Computed values

We ran r2SCAN with HSE06 band edges on the O vacancy in V₂Ta₂BaO₁₁ (R-3m) (site 9d at 0.5 0 0.5) (remark: further charges may be stable; By its imaginary polar vibration the perfect crystal would distort at 0 K, and these numbers are for the undistorted form) and found that its full width at half maximum of the emission band at 300 K for hole capture at charge +1 is 0.80 eV.

We ran r2SCAN+rVV10 with HSE06 band edges on an interstitial Li atom in Pd(IO₃)₂ (palladium iodate) (Pbca) (remark: further charges may be stable) and found that its full width at half maximum of the emission band at 300 K for hole capture at charge 0 is 0.50 eV.

When Pb incorporated on the Bi sublattice in tetragonal scheelite BVO (I4₁/a) is calculated with r2SCAN with HSE06 band edges, the PL band width W(300 K) for electron capture by the 0 state is 0.50 eV.

When antisite S on the Zn sublattice in Zn₂HgS₃ (Fdd2) (site 8a at 0 0 1.0) is calculated with r2SCAN with HSE06 band edges, the PL band width W(300 K) for electron capture by the +1 state is 0.38 eV.

We ran r2SCAN with HSE06 band edges on Nb incorporated on the Hf sublattice in HfW₂O₈ (hafnium tungstate) (P2₁3) (remark: further charges may be stable) and found that its full width at half maximum of the emission band at 300 K for hole capture at charge 0 is 0.63 eV.

When Sn incorporated on the Sb sublattice in α-silver antimony sulfide (C2/c) is calculated with r2SCAN with HSE06 band edges, the PL band width W(300 K) for electron capture by the 0 state is 0.29 eV.

We ran r2SCAN with HSE06 band edges on the F vacancy in Sr₂BN₂F (Pnma) and found that its full width at half maximum of the emission band at 300 K for hole capture at charge 0 is 0.55 eV.

When O vacancy in Ca2B6O11 (P21/c) (site 4e at 0.07 0.2 0.15) is calculated with r2SCAN with HSE06 band edges (remark: further charges may be stable), the full width at half maximum of the emission band at 300 K for hole capture at charge +1 is 1.18 eV.

When the Mg vacancy in ordered MgSn₀.₅Si₀.₅As₂ (I-4) (site 2c at 0 0.5 0.25) is calculated with r2SCAN+rVV10 with HSE06 band edges (remark: further charges may be stable), the PL band width W(300 K) for electron capture by the +2 state is 0.32 eV.

When Mg incorporated on the Y sublattice in cubic pyrochlore yttrium pyrogermanate is calculated with r2SCAN with HSE06 band edges (remark: further charges may be stable), the PL band width W(300 K) for electron capture by the 0 state is 0.68 eV.

We ran HSE06 hybrid DFT on Ce on Zr's site in monoclinic ZrO2 (P21/c) (remark: further charges may be stable) and found that its full width at half maximum of the emission band at 300 K for hole capture at charge -1 is 0.68 eV.

We ran r2SCAN with HSE06 band edges on P on O's site in Sr3(BO3)P (P63/mmc) (remark: further charges may be stable) and found that its full width at half maximum of the emission band at 300 K for hole capture at charge -1 is 0.44 eV.